| Compound | Symmetry | System | Method | Remark | Result |
|---|---|---|---|---|---|
| Ti$_5$Te | C2/m, monoclinic | - | r²SCAN | - | shear modulus 60 GPa; Young's modulus 153 GPa |
| Ta$_3$O$_6$N (110) | Cm, monoclinic | - | r²SCAN | - | surface energy 1.08 J/m² |
| Fe$_4$Pt (100) | I4/m, tetragonal | - | r²SCAN | - | surface energy 2.23 J/m² |
| ZnNi$_3$B$_4$O$_{10}$ | P1, triclinic | - | r²SCAN+U | - | magnetic moment 0.00 μB per atom |
| Hg3CdTe4 | P-43m | interstitial S | r²SCAN+rVV10, against HSE06's band edges | - | defect's donor level, below the conduction-band bottom 0.30 eV; defect's deepest level, from the nearer band edge 0.03 eV |
| LiCN5H2 | P21/c | - | r²SCAN+rVV10 | - | magnetic moment 0.00 μB per atom |
| Tl$_6$Si$_2$O$_7$ | P$\bar{3}$, trigonal | - | r²SCAN+rVV10 | - | formation energy -1.72 eV per atom |
| Si$_{24}$PoSe$_{47}$ | P1, triclinic | - | HSE06 | - | calculated band gap 2.17 eV |
| Ti$_3$Re$_2$Au | P4/mmm, tetragonal | - | r²SCAN | - | bulk modulus 205 GPa |
| orthorhombic CdSO4 (cadmium sulfate) | Cmcm | - | r²SCAN | - | bulk modulus 63 GPa |
| Mg$_3$TiIn$_8$Sn$_4$As$_{16}$ | I$\bar{4}$m2, tetragonal | - | r²SCAN+rVV10 | - | volume 27.7 Å³ per atom |
| Pt5Cu4Ge | P4/m | - | r²SCAN | - | bulk modulus 214 GPa |
| CaAl4 | I4/mmm | - | r²SCAN | - | volume 21.0 Å³ per atom |
| Rb$_3$InSb$_2$ (110) | Ibam, orthorhombic | - | r²SCAN+rVV10 | - | surface energy 0.30 J/m² |
| DyPtBi | F$\bar{4}$3m, cubic | $\mathrm{I_{i}}$ | r²SCAN | 4f moments left out | binding energy of one added I atom -3.57 eV; volume that one added I atom takes up 33.8 Å³; change of the cell's net moment with one I atom added 0.00 μB |
| tetragonal scheelite BiVO$_4$ | - | neutral $\mathrm{Va_{O}}$, O-rich | r²SCAN | - | formation energy 3.87 eV |